| Formula | Symmetry | Case | Functional | Unrelaxed formation energy [eV] | Change of net moment [μB] |
|---|---|---|---|---|---|
| monoclinic O7PdS2 | #14 | neutral vacancy on the sulfur sublattice (V_S), lattice site 4e, (x, y, z) = (0.28, 0.69, 0.58), at the S-rich chemical potential | DFT (r2SCAN) | 12.42 | 0.0 |